| Formula | Symmetry | Case | Functional | Remark | Result |
|---|---|---|---|---|---|
| LuScO2 | R-3m | - | GGA-PBEsol | doubtful: the k-points may have missed a band edge, or a crossing of bands | calculated gap between filled and empty levels 0.063 eV |
| ZrRuIrAl | No. 216 | neutral zirconium on the ruthenium site, 32-site supercell | HSE06 hybrid DFT | doubtful: the moment doesn't fit the electron count, so bands are partly filled on this k-mesh | calculated gap between filled and empty levels 0.000 eV; net spin moment of the cell 2.75 μB; largest spin moment on one atom 1.065 μB |
| Ga<sub>3</sub>As<sub>2</sub>Sb | No. 146 | neutral vacancy on the gallium sublattice (site 4 of 4), 24-site supercell | GGA-PBEsol | - | calculated gap between filled and empty levels 0.000 eV |
| Cs<sub>3</sub>ReO<sub>5</sub> | No. 63 | neutral vacancy on the oxygen sublattice (site 2 of 3), 36-site supercell | DD-r²SCANH | - | calculated gap between filled and empty levels 3.428 eV |
| Ga3Al2N2As3 | Cm | neutral Ga vacancy (site 3 of 3), 40-atom cell | r²SCAN-L | - | calculated gap between filled and empty levels 0.000 eV |
| Sb<sub>2</sub>Se<sub>2</sub>Te | No. 160 | tellurium-site silicon, doped with 25% silicon | PBE0 | doubtful: the run may have ended in a false, metastable or unconverged electronic or spin state | calculated gap between filled and empty levels 0.000 eV |
| Bi<sub>2</sub>O<sub>2</sub>Te | No. 139 | bismuth-site magnesium, doped with 25% magnesium | DFT-LDA | - | calculated gap between filled and empty levels 0.000 eV |
| MgZrIrIn | No. 216 | indium-site mercury, sublattice concentration 1/8 | HSE06 hybrid DFT | - | calculated gap between filled and empty levels 0.000 eV |
| ordered MoSSe<sub>0.75</sub>Te<sub>0.25</sub> | No. 1 | sulfur-site arsenic (site 1 of 4), sublattice concentration 1/8 | HSE06+D3(BJ) | - | calculated gap between filled and empty levels 0.000 eV |
| AsP | No. 11 | arsenic-site antimony, sublattice concentration 1/16 | HSE06+D3(BJ) | doubtful: it relaxed to a cell whose proportions differ from the given one's by over 8% | calculated gap between filled and empty levels 0.000 eV |
| SrPt<sub>4</sub>As<sub>6</sub> | No. 15 | - | optB88-vdW | - | calculated gap between filled and empty levels 0.152 eV |
| Sc<sub>3</sub>BPb | No. 166 | lead-site aluminum, sublattice concentration 1/7 | HSE06 hybrid DFT | - | calculated gap between filled and empty levels 0.000 eV |
| Bi<sub>2</sub>Sb<sub>4</sub>Se<sub>3</sub>Te<sub>6</sub> | No. 156 | - | rVV10 | - | calculated gap between filled and empty levels 0.130 eV |
| In<sub>6</sub>AsSb<sub>5</sub> | No. 1 | indium-site gallium (site 3 of 6), sublattice concentration 1/18 | GGA-PBEsol | - | calculated gap between filled and empty levels 0.000 eV |
| ordered AlP<sub>0.5</sub>Sb<sub>0.5</sub> | No. 26 | aluminum-site lead (site 2 of 2), sublattice concentration 1/16 | HSE06 hybrid DFT | - | calculated gap between filled and empty levels 0.000 eV |
| ordered Cd<sub>0.6</sub>Hg<sub>0.4</sub>Se | No. 8 | selenium-site antimony (site 3 of 5), sublattice concentration 1/15 | DFT-LDA | - | calculated gap between filled and empty levels 0.000 eV |
| ordered Cd<sub>0.5</sub>Hg<sub>0.5</sub>S<sub>0.25</sub>Se<sub>0.75</sub> | No. 6 | neutral vacancy on the mercury sublattice (next to 4 Se), 32-site supercell | GGA-PBEsol | - | calculated gap between filled and empty levels 0.000 eV |
| LiCa4B3N6 | Im-3m | Sb substituting for Ca, 12.5% Sb | DFT-LDA | - | calculated gap between filled and empty levels 0.000 eV |
| KAlS<sub>2</sub> | No. 5 | aluminum-site tin (site 2 of 2), sublattice concentration 1/8 | DD-RSH-CAM | - | calculated gap between filled and empty levels 2.770 eV; net spin moment of the cell 1 μB; largest spin moment on one atom 0.249 μB |
| HfSe<sub>3</sub> | No. 11 | selenium-site cadmium (site 2 of 3), sublattice concentration 1/24 | HSE06+D3(BJ) | - | calculated gap between filled and empty levels 0.000 eV |
| chalcopyrite ZnSnAs<sub>2</sub> | - | tin-site iridium, doped with 25% iridium | OFR2 | - | calculated gap between filled and empty levels 0.000 eV |
| rutile SnO<sub>2</sub> | No. 136 | oxygen-site phosphorus, doped with 12.5% phosphorus | GGA-PBEsol | - | calculated gap between filled and empty levels 0.000 eV |
| SbTe | No. 164 | antimony-site lithium (site 2 of 3), doped with 4.17% lithium | DFT-LDA | - | calculated gap between filled and empty levels 0.000 eV |
| Al<sub>25</sub>Te<sub>2</sub>P<sub>27</sub> | No. 160 | well-separated dopants | optPBE-vdW | - | calculated gap between filled and empty levels 0.000 eV |
| Y<sub>6</sub>PdNi | No. 26 | - | HSE06 hybrid DFT | - | calculated gap between filled and empty levels 0.000 eV |
| stannite Cu<sub>2</sub>CdGeSe<sub>4</sub> | No. 121 | cadmium-site mercury, sublattice concentration 1/5 | r2SCAN meta-GGA | - | calculated gap between filled and empty levels 0.087 eV |
| chalcopyrite-type CuPN<sub>2</sub> | - | copper-site ruthenium, doped with 6.25% ruthenium | HSE06 hybrid DFT | - | calculated gap between filled and empty levels 1.401 eV; net spin moment of the cell 1 μB; largest spin moment on one atom 0.736 μB |
| GaS | No. 166 | gallium-site titanium, doped with 25% titanium | DFT-LDA | - | calculated gap between filled and empty levels 0.000 eV |
| triclinic La<sub>2</sub>W<sub>2</sub>O<sub>9</sub> | - | tungsten-site tin (6-fold site), sublattice concentration 1/4 | WC | - | calculated gap between filled and empty levels 0.473 eV |
| LaBiTe | No. 129 | tellurium-site iodine, sublattice concentration 1/8 | HSE06 hybrid DFT | - | calculated gap between filled and empty levels 0.000 eV |
| Ga<sub>4</sub>Al<sub>2</sub>PSb<sub>5</sub> | No. 156 | gallium-site magnesium (site 4 of 4), sublattice concentration 1/12 | GGA-PBEsol | - | calculated gap between filled and empty levels 0.000 eV |
| ilmenite-type ZnSiO3 | R-3 | Fe substituting for Zn, 1 in 8 | B1WC | - | calculated gap between filled and empty levels 3.059 eV; net spin moment of the cell 4 μB; largest spin moment on one atom 3.632 μB |